{"formula": "hydroxylated monoclinic ZrO₂(-111) surface (4.5 bridging OH/nm²)", "case": "Cl atom (bonded to Si) of intact adsorbed SiHCl3, areal coverage of 0.75 per square nanometer", "xc": "HSE06 ΔSCF on r2SCAN+rVV10 geometries", "remark": "not checked against measurements; at best metastable, as a reacted form is lower; a bond of the surface opens", "Cl 2p3/2 core-electron binding energy shift (ΔCEBE) relative to Cl bound to Si in an isolated SiHCl₃ molecule [eV]": -3.46}